rhombohedral Ge16O48PbZn15 [R3] was studied in r2SCAN, without spin-orbit coupling, over all directions, where its mean electron effective mass equals 0.36 electron masses.

Within r²SCAN, rhombohedral C4Ti3V [R-3m] is found to have a shear modulus of 208 GPa and a Young's modulus of 499 GPa.

LaAlGe2O7 [P21/c] was studied in DD-r2SCANH with spin-orbit coupling, where its excess of the least direct gap over the band gap by DD-r2SCANH equals 0.32 eV.

AgCuCdSiTe4 [I-4] was studied in r²SCAN, where its formation energy equals -0.23 eV per atom.